Calculated properties

| compound | symmetry | system | theory | ionization potential [eV] |
|---|---|---|---|---|
| NaGeSi2As3 | Pnma | (101) surface | r2SCAN+rVV10 | 4.86 |
| CrO(PO4) | P4/n | (001) surface | r2SCAN meta-GGA | 7.69 |